Calculated properties

We ran DFT-PBEsol on HgSrBaP<sub>2</sub> in Cmc2<sub>1</sub> and found that its minimum optical phonon frequency ω<sub>min</sub> at the Γ point (imaginary modes negative) is 51.82 cm^-1.
When H in I4/mmm (at 3 GPa) is calculated with HSE06+D3 (remark: doubtful: two programs disagree under rVV10), the calculated energy gap is 9.41 eV. Experiment gives H2 (solid, P63/mmc) at ambient pressure an optical gap of 11.1 eV (solid hydrogen, absorption edge, approximate).
We ran r2SCAN+D3(BJ) on CuCs<sub>5</sub>Sb<sub>2</sub> in R-3m and found that its orientationally averaged effective hole mass (harmonic average) is 0.905 mₑ.
We ran DFT-r2SCAN on AlPd<sub>2</sub>Ta in P4/mmm (+1% (001) biaxial strain) and found that its out-of-plane strain normal to (001) is -1.237 %.